Calculated properties

The etch step (*N)2SiF2 + HF(g) → (*N)SiF3 + *NH (HF breaking the Si-N back bond; once the site has reacted with 1 HF) on a-Si3N4 (4.3 F nm⁻², 4.3 NH nm⁻²) (cleavage of the 1.72 Å bond of the Si initially coordinated by F at 1.58 and 1.58 Å and N at 1.72 and 1.74 Å, cell area 1.16 nm²) was studied in r2SCAN+rVV10 (remark: this method missed its lab check on barriers; its edge-sharing tetrahedra may be unusually reactive; one patch of a glass that a learned potential made; one site of one small amorphous model; the surface is metastable, as it has a lower form), where its ΔE‡ relative to the adsorbed reactants equals 1.06 eV, its ΔE‡ measured from the separated reactants equals 0.62 eV and its ΔE‡_rev equals 1.71 eV.

Within ωB97M-V//r2SCAN+rVV10, the reaction O-SiHCl2* + H2O + H2O → O-SiHCl(OH)* + HCl + H2O (co-reactant's ligand exchange; following O-H* + SiHCl3 → O-SiHCl2* + HCl; the grafted Si is bonded to one O of the surface) on α-cristobalite SiO2(101) surface with a single-silanol density of 4.9 nm⁻² (1.63 nm² surface cell) (remark: r2SCAN+rVV10 missed its lab check on barriers; a higher saddle may lie on the way) is found to have a forward reaction barrier from the adsorbed state of 0.63 eV, an apparent barrier referenced to separated reactants of -0.58 eV, a ΔE‡_rev (adsorbed products) of 0.52 eV and an overall barrier height, largest energy difference between any state and a later, higher one, counting desorption of 0.87 eV.

The reaction P(SiH3)3(g) → P(SiH3)2* + SiH3* (dissociative adsorption) at two neighbouring rebonded atoms at a step's foot (bare Si and bare Si) on otherwise H-terminated Si(001)-(2×1) with rebonded SB steps (4.73 nm² surface cell) was studied in rev-vdW-DF2//r2SCAN+rVV10 (remark: r2SCAN+rVV10 missed its lab check on barriers), where its forward reaction barrier from the adsorbed state equals 0.11 eV, its apparent barrier referenced to separated reactants equals -1.58 eV and its backward reaction barrier equals 1.35 eV.

The reaction Al-O + HBr → Al-Br + H-O of one molecule with one Al-O bond in amorphous Al2O3 (at one 1.74 Å bond picked as typical, with the attacked Al bonded to 4 O, and the leaving O to 3 Al at angles of 114° and 116° to the bond) was studied in r2SCAN+rVV10 (remark: barely checked against measurements; a learned potential made the glass; other bonds change too; probably about 0.2 eV too low, to judge by coupled cluster on molecules; the search is unsure in glasses with a metal; the highest of 2 saddles; includes the molecule's move from another atom, where it may react more easily; the attacked bond doesn't fully break; a higher saddle may lie on the way; the search may have missed a lower form), where its activation energy relative to the molecule's lowest-energy state next to the bond equals 1.13 eV.